DFT results

compound & space group & system & method & remark & result \\
\hline
a-SiO2 (4.1 OH/nm²) & - & reaction [C2H3O2]* + MoO2Br2 → Br* + [C2H3O2]MoO2Br at a full inhibitor layer of acetic acid (bound by AcOH + OH* → C2H3O2* + H2O; 3.4 per nm²), less one molecule per cell,, 1.45 nm² supercell & r2SCAN+rVV10 & one patch of a glass that a learned potential made; the slab has a lower form & Bader charge on the reacting Si atom in the transition state 3.21 e; Bader charge on the reacting O atom in the transition state -1.33 e; Bader charge on the reacting Mo atom in the transition state 2.48 e; Bader charge on the reacting Br atom in the transition state -0.63 e \\
molybdenum phosphide (MoP) & P-6m2 & suspended (0001)-oriented film, 0.8 nm in thickness,, 5-atomic-layer slab with two Mo-terminated surfaces & r²SCAN & magnetic here, unlike the bulk, perhaps spuriously; functionals differ widely on its moments & largest atomic moment, m_max 0.29 μ_B; min. on-site moment μ_min (negative if antiparallel to μ_max) -0.02 μ_B; net magnetic moment per 5-atom cell (sum of atomic moments) 0.77 μ_B \\
the reaction CC(O)CC(CF2)O* → CCCC(CF2)O* + O* on Al-terminated θ-CuAl2(001) & - & - & RPBE//rev-vdW-DF2 & not checked against measurements; the surface itself rearranges & surface reaction energy ΔE, each adsorbate in its own cell -1.70 eV \\
perovskite SrTiO3 with 4 Y for Sr and 4 Al for Ti in 8 formula units & - & one quasi-random cell, stress-free, space group P1, pseudocubic axes a ≤ b ≤ c, single domain at 0 K and fixed strain & LDA & the same calculation in r2SCAN+rVV10 missed its lab check; the cell is polar, so this may be a frozen ferroelectric's response; omits the quantum motion that keeps real SrTiO3 non-polar & average total (electronic + ionic) dielectric constant 39.6; a-axis static dielectric constant 42.3; zero-frequency dielectric constant for E ∥ b 37.5; static dielectric constant along c 39.0 \\
bare Mo(110) versus amorphous SiO2 with 4.1 OH per nm² & - & initial uptake of bis(diethylamino)silane after the inhibitor aniline (100 Pa; a layer with a one-molecule gap in each cell wherever it stays), precursor at 10 Pa & transition-state theory on optB88-vdW//r2SCAN+rVV10 (no better than guessing on published processes) & r2SCAN+rVV10 missed its lab check on sticking probabilities; first steps on ideal surfaces, not a film's selectivity; one patch of a glass that a learned potential made; the reference surface relaxed to a lower form; the slab has a lower form; this approach missed its lab check on selectivity; uptake on Mo(110) may be too high & lg of the substrate-to-substrate uptake rate ratio, Mo(110) divided by SiO2, T = 150 °C 0.0; lg of the substrate-to-substrate uptake rate ratio, Mo(110) divided by SiO2, T = 250 °C 0.0; lg of the substrate-to-substrate uptake rate ratio, Mo(110) divided by SiO2, T = 350 °C 0.3 \\
gaseous Al2(C5H8N3)2(Me)4 (C5H8N3 has SMILES C1CN2CC[N-]C2=N1) & - & from the crystal with space group P-1, 2 formula units per primitive cell, an ordered model of a disordered crystal & rev-vdW-DF2 & - & permanent electric dipole moment (μ) 5.08 D; average Al–N bond length 1.932 Å; average Al–C bond length 1.981 Å \\
molybdenum carbide (Mo2C) & Pbcn & interstitial Co atom & r²SCAN & - & Bader charge on Co -0.44 e; local magnetic moment on Co 0.0 μ_B; relaxation volume 11.2 Å3; closest Co-C contact 2.01 Å; closest Co-Mo contact 2.20 Å \\
monoclinic Ga2O3 & - & Ca dopant on a Ga site, lowest formation energy configuration for each q & HSE06 & the supercell may bias an open shell's anisotropy; not checked against measurements & hydrostatic strain-induced shift in formation energy for charge state q = 0 at ΔV/V = -1.5% 224 meV; hydrostatic strain-induced shift in formation energy for charge state q = 0 at ΔV/V = +1.5% -229 meV; change in defect formation energy at -2% biaxial strain in the (001) plane for charge state 0 437 meV; change in defect formation energy at +2% biaxial strain in the (001) plane for charge state 0 -472 meV; change in defect formation energy at -1% strain under uniaxial stress along [100], charge state 0 51 meV; change in defect formation energy at +1% strain under uniaxial stress along [100], charge state 0 -51 meV \\
Mo(110), with half a layer of O in threefold hollows (2×1) & - & surface Mo atom (bonded to O and 10 Mo, and to O of the adsorbate; 1.2 Å below the adsorbate-free surface's top heavy atom; one of 2 alike) beside reacted Si(OEt)4 (split into C6H15O3Si (on Mo and O) and C2H5O (on Mo)), coverage 0.89 per nm² & PBEsol ΔSCF on r2SCAN+rVV10 geometries & its lab check passed, but had no case like this; other products may be lower & Mo 3d5/2 binding energy (referenced to the Fermi level, calibrated to one measured line) 228.13 eV; Mo 3d5/2 chemical shift referenced to the substrate's own Mo 3d5/2 line 0.23 eV \\
Sr-doped monoclinic HfO2 (P21/c) with Sr on 3.12% of cation sites and charge-compensating vacancies on 1.56% of O sites & - & no applied stress, one SQS realization with cell contents Hf31SrO63 & r²SCAN & not checked against measurements & relative energy with respect to the ferroelectric Pca2_1 phase -48.2 meV per formula unit \\
zirconium nitride (ZrN) & Fm-3m & Pt diffusing by the vacancy mechanism, N-site substitutional–vacancy pair, vacancy also on the N site & optB86b-vdW on r2SCAN geometries & the same calculation in r2SCAN missed its lab check & extrinsic diffusion activation energy (fixed vacancy concentration) 3.46 eV \\
gas-phase dissociative ionization e⁻ + ZnMe(OPh) → Zn(OPh) + CH3⁺ + 2 e⁻ & - & - & PBE0-D3(BJ)//ωB97X-D3(BJ) & not checked against measurements & Eth (thermochemical, 0 K) 13.14 eV \\
dissociation of gas-phase CF3CH2CH3⁺ into CF3CH2CH2⁺ and H & - & parent molecule: 1,1,1-trifluoropropane & ωB97M-V//ωB97X-D3(BJ) & not checked against measurements & dissociation energy at 0 K 1.52 eV \\
a-InGaZnO4 (6.9 OH/nm²) & - & surface O atom (bonded to Ga and In, and to Ga of the adsorbate; 0.4 Å below the adsorbate-free surface's top heavy atom) beside the adsorbed product of the step O-GaMe2* + H2O → O-GaMe(OH)* + CH4 (earlier: GaMe3 binds at O-H and loses Me as CH4), surface coverage 0.86 nm⁻² & r2SCAN on r2SCAN+rVV10 geometries & one small patch, and a learned potential made the glass; the surface is metastable, as it has a lower form; the product may have lower forms & initial-state Bader charge of O (no core hole) -1.29 e; Bader atomic charge q(O) in the core-hole final state, hole charge counted -0.79 e \\
a-In-Ga-O (cation ratio In:Ga = 1:5) & - & 60 Ga atoms, defect-free quenched configuration #1 & LAK on r2SCAN geometries & such values missed their lab check; a learned potential made the glass & overall mean magnitude of the ⁷¹Ga NMR quadrupolar coupling C_Q 16.3 MHz; mean gallium-71 quadrupolar coupling magnitude C_Q for the 31 atoms with 4 oxygen nearest neighbours 16.6 MHz; mean gallium-71 quadrupolar coupling magnitude C_Q for the 25 atoms with 5 oxygen nearest neighbours 16.7 MHz; mean gallium-71 quadrupolar coupling magnitude C_Q for the 4 atoms with 6 oxygen nearest neighbours 11.5 MHz \\
the reaction SiCl2I* → SiCl2* + I* on Si-terminated TiSi(210) (axes b < c < a) & - & - & RPBE//rev-vdW-DF2 & not checked against measurements & surface reaction energy ΔE, each adsorbate in its own cell 0.13 eV \\
clean (0001) facet of Ru & - & reaction Hf(NMe2)4 → Hf(NMe2)3* + NMe2* (Hf(NMe2)4 = tetrakis(dimethylamido)hafnium) at a full inhibitor layer of thiophene (bound by thiophene → C4H4S*; 2.5 per nm²), 1.57 nm² supercell & r2SCAN+rVV10 & not checked against measurements & ΔE, separated reactants → adsorbed products -0.39 eV \\
lone Cs adatom on a suspended h-BN sheet, one layer thick, with a tetravacancy of one N and its three neighbours, its 6 edge atoms replaced by O & - & at the site where it adsorbs & r2SCAN+rVV10 & this method missed its lab check & atom–sheet distance, measured from the sheet's mid-plane 1.88 Å \\
F dopant at the O site of amorphous In-Zn-O with cation ratio In:Zn = 1:3 & - & O site, d(O–Zn) = 1.96, 1.96, 1.99 Å and d(O–In) = 2.18 Å in the defect-free cell & r²SCAN & a learned potential made the glass; not checked against measurements; one site in one model; may include the glass's own relaxation; in a larger cell the conduction band may take its electrons & trap depth Ec − Et (-/+) -1.76 eV \\
O_i defect in amorphous In-Ga-Zn oxide, cation ratio In:Ga:Zn = 1:2:1 & - & at a site where it rests at charge 0 as a peroxide ion, with O bonded to Ga at 1.89 Å, Zn at 2.09 Å, and O bonded to Zn at 2.03 Å, In at 2.16 Å, Fermi level at the conduction band minimum, against ½O2 & HSE06 & a learned potential made the glass; not checked against measurements, and a related check on crystals missed; one site in one model & energy of formation for charge state 0 0.85 eV; energy of formation for charge state -2 -1.39 eV \\
RuSi & Pm-3m & S trapped at a vacancy of Si, S next to 8 Ru and 5 Si, including the vacancy's formation, S taken from H2S with release of H2, removed Si referred to the pure element & r²SCAN & not checked against measurements & solution energy without ZPE correction 2.85 eV; solution energy E_sol including zero-point energy 2.75 eV \\
Nb & Im-3m & Si diffusing by the vacancy mechanism, Nb-site substitutional–vacancy pair, vacancy also on the Nb site & PBEsol on r2SCAN geometries & the same calculation in r2SCAN missed its lab check on differences between solutes & activation energy for diffusion including vacancy formation, thermal equilibrium vacancies 3.30 eV; extrinsic diffusion activation energy (fixed vacancy concentration) 0.44 eV \\
normal As–As bond in the vicinity of the In0.5Ga0.5As(001)/Al2O3 interface (In0.5Ga0.5As with As termination) & - & 1.2 Å into the In0.5Ga0.5As from interface 2, the lower As-terminated (001) face of In0.5Ga0.5As against Al2O3, total charge 0, reaction: As-As + H2O → As-OH + H-As & r²SCAN & one path at one site in one model; an end point may not be fully relaxed; a doubtful saddle; no saddle lies above both ends; more than one step, with one saddle converged; not checked against measurements & reverse barrier 0.00 eV \\
gaseous SiH(NCO) & - & name: hydrido(isocyanato)silicon & ωB97M-V//ωB97X-D3(BJ) & - & E(cation//cation) − E(cation//neutral) -0.36 eV; ΔE for anion relaxation from the neutral equilibrium structure -0.17 eV \\